Simulation summary

Q: What does DFT-r2SCAN give for As on Si's site next to B on C's site in 4H-SiC (P63mc) (4H polytype, charge 0, on the C site with 4 Si at 1.89 Å and the Si site with 4 C at 1.89 to 1.90 Å) (remark: such values missed their lab check)?
A: The initial-state Si 2p binding-energy shift from the perfect crystal (mean over 3 atoms 2.4 Å from the defect's centre) is -0.62 eV, the initial-state C 1s binding-energy shift from the perfect crystal (mean over 2 atoms 2.4 Å from the defect's centre) is 0.66 eV, the initial-state C 1s binding-energy shift from the perfect crystal (one atom 2.5 Å from the defect's centre) is 0.66 eV, the initial-state Si 2p binding-energy shift from the perfect crystal (one atom 3.0 Å from the defect's centre) is 0.07 eV, the initial-state Si 2p binding-energy shift from the perfect crystal (mean over 3 atoms 3.2 Å from the defect's centre) is 0.07 eV and the initial-state C 1s binding-energy shift from the perfect crystal (mean over 3 atoms 3.9 Å from the defect's centre) is -0.13 eV.

Task: estimate the r2SCAN+rVV10 result for the reaction Si-N + H2 → Si-H + H-N of one molecule with one Si-N bond in amorphous SiOCN with 11% H (modelled as Si40O40N18C10H14) (at one 1.75 Å bond picked for a low product, with the attacked Si bonded to 2 O and 2 N, and the leaving N to 3 Si at angles of 125° and 126° to the bond) (remark: this method missed its lab check on reaction energies; the glass is a bond-switching model).
Answer: reaction energy (from the free gas and the empty glass, negative if favourable) -0.27 eV

Q: What does DD-r2SCAN + one-dimensional multiphonon theory with HSE06 coupling give for B on Si's site next to interstitial H in β-Si3N4 (P63/m) (net spin 1 μB at charge -1 and 0 μB at charge -2, in a metastable form at charge -2) (remark: one charge is never the lowest (negative U); it has rearranged away from the named sites; the pair isn't bound at some charges; one vibration describes it poorly; depends on where the coupling is taken; such values missed their lab check badly, and real capture can be far faster)?
A: The direct multiphonon capture cross-section at 300 K (electron capture at charge -1) is 9.5e-23 cm².

Task: estimate the PBE0-D3(BJ)//ωB97X-D3(BJ) result for the reaction AlCl(OH)(g) + e⁻ → AlCl⁺(g) + OH(g) + 2e⁻ (remark: not checked against measurements).
Answer: thermochemical threshold energy at 0 K 12.53 eV

Task: estimate the RPBE on rescaled rev-vdW-DF2 geometries result for N substituting for one Rh atom at a depth of 2.3 Å in Al/Rh-terminated RhAl(110) (N moves off-site on relaxation) (remark: the same calculation in rev-vdW-DF2 missed its lab check on pure metals; metastable, as the impurity lies lower away from the site).
Answer: substitution energy (N taken from gaseous NH3 minus 3/2 H2, Rh returned to solid Rh) 4.02 eV and segregation energy (from the like site 4.3 Å deep, negative if this site is favored) -0.43 eV

Q: What does HSE06 on r2SCAN geometries give for an O atom (bonded to 2 Ga and 1 Zn; 3.63 Å from the defect) at an O vacancy holding two H (charge +2; as one H on metal and a hydroxyl; the missing O was bonded to 2 In and 2 Zn; nearest metals Zn at 1.7 Å, Zn at 1.9 Å, In at 2.9 Å, In at 3.4 Å and Ga at 3.5 Å) in a-InGaZnO₄ model prepared by cooling at 270 K/ps (remark: such values missed their lab check; a learned potential made the glass; includes a lasting rearrangement of the glass)?
A: The quadrupole coupling C_Q of ¹⁷O is 5.91 MHz.

Q: What does transition-state theory on rev-vdW-DF2//r2SCAN+rVV10 give for the reaction ethanedithiol → C2H5S2* + H* (by S-H scission; ethanedithiol = 1,2-ethanedithiol) on pristine W(110) (A = 1.13 nm², P = 10 Pa) (remark: this method missed its lab check on sticking probabilities; with estimated vibrations)?
A: The log10 of the net rate per site in s⁻¹, ignoring competing reactions (150 °C) is 4.4, the log10 of the net rate per site in s⁻¹, ignoring competing reactions (250 °C) is 4.4, the log10 of the net rate per site in s⁻¹, ignoring competing reactions (350 °C) is 4.3 and the log10 of the net rate per site in s⁻¹, ignoring competing reactions (450 °C) is 4.3.

Task: estimate the DD-PBE0 + transition-state theory with r2SCAN prefactors result for an O vacancy occupied by a single H atom in amorphous In-Ga-Zn-O (In:Ga:Zn = 2:3:1) (averaged across sites) (remark: a learned potential made the glass; not checked against measurements; in r2SCAN it would probably ionise first at some sites).
Answer: log10 of the lowest-barrier hop's rate per second (charge +1, from H on metal to a hydroxyl, at 100 °C) -3.8, log10 of the lowest-barrier hop's rate per second (charge +1, from H on metal to a hydroxyl, at 250 °C) 1.0 and log10 of the lowest-barrier hop's rate per second (charge +1, from H on metal to a hydroxyl, at 400 °C) 3.7

Q: What does PBEsol on r2SCAN geometries give for Cu-site Ir in amorphous Cu₅₀Ta₅₀ (arithmetic mean over sites) (remark: not checked against measurements; a learned potential made the glass; only 2 sites gave a value)?
A: The substitution energy (against bulk Ir and bulk Cu) is -1.18 eV.

Task: estimate the harmonic transition-state theory on RPBE//rev-vdW-DF2 result for NH* dissociation into H* + N* over Si-terminated PtSi(011) (axis order b < a < c) (remark: the surface itself rearranges).
Answer: log10 of the forward rate constant in s⁻¹ (200 °C) -6.7, log10 of the forward rate constant in s⁻¹ (300 °C) -3.3, log10 of the forward rate constant in s⁻¹ (400 °C) -0.9 and log10 of the backward rate constant in s⁻¹ (300 °C, per site at unit coverages) 1.3

Q: What does HSE06 on r2SCAN+rVV10 geometries give for a vacuum-separated ZrO₂ (100) slab containing 8 cation layers and constructed from the monoclinic structure (space group P21/c) (no adsorbates) (remark: not checked against measurements)?
A: The surface energy (mean of both faces) is 1.62 J/m2, the energy relative to the bulk monoclinic (P21/c) phase is 351.1 meV per cation and the magnitude of the difference between its faces' vacuum levels is 0.00 eV.

Q: What does r2SCAN+rVV10 give for the reaction Si-O + HF → Si-F + H-O of one molecule with one Si-O bond in a-Si₄O₅N₂ (one bond chosen as representative, 1.59 Å long, coordination 4 O at the attacked Si and 2 Si at the leaving O, angle at that O 128°) (remark: this method missed its lab check on reaction energies; a learned potential made the glass; the attacked bond doesn't fully break)?
A: The free energy of reaction (each gas at 1 bar, 25 °C) is 1.14 eV, the free energy of reaction (each gas at 1 bar, 400 °C) is 1.74 eV and the free energy of reaction (each gas at 1 bar, 900 °C) is 2.50 eV.

Task: estimate the transition-state theory with Eckart tunneling on r2SCAN-D4//ωB97X-D3(BJ) result for the gas-phase addition MoO2Br2 + SiH2Cl2 → MoO(SiH2ClO)Br2Cl (remark: not checked against measurements; may be far slower at low pressure).
Answer: log10 of the rate constant in cm³ molecule⁻¹ s⁻¹ (100 °C, high-pressure limit) -25.0, log10 of the rate constant in cm³ molecule⁻¹ s⁻¹ (200 °C, high-pressure limit) -23.0, log10 of the rate constant in cm³ molecule⁻¹ s⁻¹ (300 °C, high-pressure limit) -21.6 and log10 of the rate constant in cm³ molecule⁻¹ s⁻¹ (400 °C, high-pressure limit) -20.6

Task: estimate the PBE0-D3(BJ) on r2SCAN+rVV10 geometries result for one CO2 molecule in BPSG with an atomic ratio B:P:Si = 3:2:14 (modeled as Si₂₈B₆P₄O₇₅) (remark: not checked against measurements; the glass is a bond-switching model).
Answer: solution energy at the lowest site (from the free gas, negative if bound, median over 5 cells) -0.38 eV

Task: estimate the DFT-r2SCAN result for an ordered alloy with B substituting for 1 of 6 Al atoms in aluminum nitride (#186) (wurtzite phase, neutral Al₅BN₆ cell with P31m symmetry, under uniaxial tensile stress in the [0001] direction).
Answer: volume change (at 1% tensile strain) 0.6 %, volume change (at 2.5% tensile strain) 1.6 %, volume change (at 5% tensile strain) 3.3 %, volume change (at 6.2% tensile strain) 4.2 %, volume change (at 7.5% tensile strain) 5.2 % and volume change (at 8.1% tensile strain) 5.6 %

Q: What does HSE06 + transition-state theory with r2SCAN prefactors give for a-In-Ga-Zn-O (In:Ga:Zn = 1:1:2) containing an H_i defect (N = 162 atoms, sample 6) (remark: a learned potential made the glass; the activation energy is too high, to judge by measurements)?
A: The log10 of the defect's diffusivity in cm²/s (charge +1, at 100 °C) is -18.2, the log10 of the defect's diffusivity in cm²/s (charge +1, at 200 °C) is -14.6, the log10 of the defect's diffusivity in cm²/s (charge +1, at 300 °C) is -12.3 and the log10 of the defect's diffusivity in cm²/s (charge +1, at 400 °C) is -10.7.

Task: estimate the LDA on r2SCAN+rVV10 geometries result for a free-standing (112) film of 6 cation layers cut from anatase (I41/amd) TiO2 (with 3 H2O taken up on each face per 29 Å² cell) (remark: the same calculation in r2SCAN+rVV10 missed its lab check).
Answer: surface energy (mean of both faces, relative to the crystal and free H2O at 0 K) -1.11 J/m2 and energy change from the bare film (per H2O taken up, negative if favorable) -1.333 eV

Q: What does r2SCAN + harmonic transition-state theory give for migration of the O interstitial in vanadium (#229) (H₂O/H₂ atmosphere at 1 bar per gas, treated as a dilute solid solution with no compound precipitation) (remark: this method missed its lab check on diffusivities; run without spin, though r2SCAN would give the crystal moments; beyond the dilute limit, so only a formal value)?
A: The log10 of the permeability in atoms/(m s) (100 °C) is 36.4, the log10 of the permeability in atoms/(m s) (400 °C) is 29.3 and the log10 of the permeability in atoms/(m s) (800 °C) is 26.1.

Task: estimate the vdW-DF2 result for pyrrole adsorbed on Ir(111), with a quarter layer of O in fcc hollows (2×2) (coverage 0.98 per nm², intact) (remark: not checked against measurements; a bond of the surface opens).
Answer: adsorption energy (negative if bound) -0.29 eV

Q: What does DD-PBE0 on HSE06 geometries give for Na_Ga in alpha-gallium nitride (charge +1, spin 3/2, about C3v symmetry, nucleus: Ga with 4 N at 1.93 to 1.94 Å, 1.94 Å from the atom with the most spin, mean of 6 alike) (remark: the isotropic part lacks core polarization)?
A: The isotropic ⁶⁹Ga hyperfine coupling a is -32.0 MHz and the axial ⁶⁹Ga hyperfine coupling b (A∥ = a + 2b) is 0.50 MHz.

Q: What does harmonic transition-state theory on RPBE//rev-vdW-DF2 give for the bond scission of adsorbed NHN that gives N₂* and H* on ruthenium (0001)?
A: The log10 of the forward rate constant in s⁻¹ (200 °C) is 5.3, the log10 of the forward rate constant in s⁻¹ (300 °C) is 6.8, the log10 of the forward rate constant in s⁻¹ (400 °C) is 7.8 and the log10 of the backward rate constant in s⁻¹ (300 °C, per site at unit coverages) is -4.7.

Task: estimate the harmonic transition-state theory on r2SCAN+rVV10//rev-vdW-DF2 result for the reaction Sc(MeCp)3* → Sc(cyclo[C(CH2)CHCHCHCH])(MeCp)2* + H* on Al/Sc-terminated Al3Sc(111) (remark: the same calculation in rev-vdW-DF2 missed its lab check on barriers; a bond is so stretched that an adsorbate may be little more than its pieces).
Answer: log10 of the backward rate constant in s⁻¹ (300 °C, per site at unit coverages) 0.8

Task: estimate the B2GP-PLYP-D3(BJ)//ωB97X-D3(BJ) result for dissociative ionization of gaseous TiFCl into TiCl + F⁺ + 2 e⁻ by electron impact (remark: not checked against measurements).
Answer: thermochemical threshold energy at 0 K 23.79 eV

Q: What does harmonic transition-state theory on r2SCAN+rVV10//rev-vdW-DF2 give for the reaction hfac* → CF3C(O)CC(CF3)O* + H* on Rh(111) (hfac: hexafluoroacetylacetonate) (remark: the same calculation in rev-vdW-DF2 missed its lab check on barriers; the slab's lower magnetic state isn't used)?
A: The log10 of the forward rate constant in s⁻¹ (200 °C) is 5.3, the log10 of the forward rate constant in s⁻¹ (300 °C) is 6.8, the log10 of the forward rate constant in s⁻¹ (400 °C) is 7.8 and the log10 of the backward rate constant in s⁻¹ (300 °C, per site at unit coverages) is 7.5.